Computed values

(10-10)-oriented BiInCs2I6 surface in #148, d_slab = 7.7 Å | PET-OMat-S (machine-learned potential) | surface energy 0.08 J/m²
Ba2HfFeO6 in Fm-3m, N substituting for O, 1 in 18 | r2SCAN (remark: doubtful: the cells may be in different spin or electronic states, so their differences needn't come from the stated change) | density of states within about 0.4 eV of the Fermi level 0.229 states/eV per atom | spin polarisation near the Fermi level -84.93 %
(110)-oriented GaNiFeMn surface in #216, d_slab = 4.0 Å | LDA | density of states within about 0.2 eV of the Fermi level 1.382 states/eV per atom | spin polarisation near the Fermi level -61.66 % | largest spin moment on one atom 3.673 μB
TiMoTe4 in P-3m1, I substituting for Te (site 1 of 4), 1 in 24 | rev-vdW-DF2 | substitution energy -0.71 eV
Sc4ZrRh5 in P4/mmm | BEEF-vdW (remark: doubtful) | density of states within about 0.2 eV of the Fermi level 0.511 states/eV per atom
MgCaSrPAs in #36, neutral V_As defect, 60-atom host supercell | HSE06 | computed widest gap near the Fermi level 1.244 eV | computed gap between filled and empty levels 0.000 eV
(11-20)-oriented InHf2N surface in #160, d_slab = 8.0 Å | r2SCAN | work function 3.48 eV
LaY3As4 in Cmmm, neutral La interstitial, 32-atom cell | N12 | density of states within about 0.4 eV of the Fermi level 0.259 states/eV per atom
Ru2GeSi in #225, neutral V_Si defect, 32-site supercell, all Δμ = 0 relative to the elemental phases | OFR2 (remark: doubtful: it includes the strain energy of another functional's geometry) | defect formation energy 1.21 eV
(10-10)-oriented Ga6P5As surface in #157, d_slab = 5.8 Å | HSE06 | computed band gap 1.73 eV
(10-10)-oriented Ga4Ag2PdBa surface in #166, d_slab = 6.3 Å | r2SCAN | work function 3.70 eV
BiSrSe2F in #129, sheet, 2 monolayers | r2SCAN+D4 | ionization potential 5.32 eV
InSn3 in P63/mmc, (0001) surface, 8.2 Å film | WC (remark: doubtful) | density of states within about 0.2 eV of the Fermi level 0.691 states/eV per atom
Zn2AuPd6 in #69 | vdW-DF3-opt1 | computed band gap 0.00 eV
YTaGe in P4/nmm, Sb substituting for Ge, 1 in 8 | PBEsol | density of states within about 0.4 eV of the Fermi level 0.743 states/eV per atom
(10-10)-oriented AlCu2Ba surface in #166, d_slab = 3.7 Å | PBEsol | density of states within about 0.2 eV of the Fermi level 0.604 states/eV per atom